Simulation summary

## Sr2AuSi (space group #11)
DFT-r2SCAN results
energy width ΔE of the hyperbolic window: 0.00 eV
interband ε_2 averaged over 800–2500 nm: 15

## Zr3Cu4Ga2 (space group #12)
DFT-r2SCAN results
energy width ΔE of the hyperbolic window: 0.00 eV
interband ε_2 averaged over 800–2500 nm: 39

## MgGa5 (space group #8)
DFT-r2SCAN results
energy width ΔE of the hyperbolic window: 0.00 eV
interband ε_2 averaged over 800–2500 nm: 107

## Sr4AgAu3 (space group #25)
DFT-r2SCAN results
energy width ΔE of the hyperbolic window: 0.00 eV
interband ε_2 averaged over 800–2500 nm: 23

## PtInGe (space group #12)
DFT-r2SCAN results
energy width ΔE of the hyperbolic window: 0.00 eV
interband ε_2 averaged over 800–2500 nm: 23

## DyNi2Si2 (space group #139)
DFT-r2SCAN results
energy width ΔE of the hyperbolic window: 0.00 eV
interband ε_2 averaged over 800–2500 nm: 28

## SrZn2In3 (space group #12)
DFT-r2SCAN results
energy width ΔE of the hyperbolic window: 0.00 eV
interband ε_2 averaged over 800–2500 nm: 52

## NiPd2Sb4 (space group #12)
DFT-r2SCAN results
energy width ΔE of the hyperbolic window: 0.00 eV
interband ε_2 averaged over 800–2500 nm: 47

## Zn6Ga (space group #148)
DFT-r2SCAN results
energy width ΔE of the hyperbolic window: 0.00 eV
interband ε_2 averaged over 800–2500 nm: 73

## Nb12Al3Sn (space group #47)
DFT-r2SCAN results
energy width ΔE of the hyperbolic window: 0.00 eV
interband ε_2 averaged over 800–2500 nm: 48

## YMg5In6 (space group #71)
DFT-r2SCAN results
energy width ΔE of the hyperbolic window: 0.00 eV
interband ε_2 averaged over 800–2500 nm: 57

## Mg3PdIn3Ge2 (space group P-62m)
DFT-r2SCAN results
energy width ΔE of the hyperbolic window: 0.00 eV
interband ε_2 averaged over 800–2500 nm: 35

## Mg6PdAg2 (space group P-3m1)
DFT-r2SCAN results
energy width ΔE of the hyperbolic window: 0.00 eV
interband ε_2 averaged over 800–2500 nm: 19

## Y2PtZn5 (space group #63)
DFT-r2SCAN results
energy width ΔE of the hyperbolic window: 0.00 eV
interband ε_2 averaged over 800–2500 nm: 60

## Ca4AgGa3 (space group #25)
DFT-r2SCAN results
energy width ΔE of the hyperbolic window: 0.00 eV
interband ε_2 averaged over 800–2500 nm: 28

## Sr3Pd7Si2 (space group R-3m)
DFT-r2SCAN results
energy width ΔE of the hyperbolic window: 0.00 eV
interband ε_2 averaged over 800–2500 nm: 33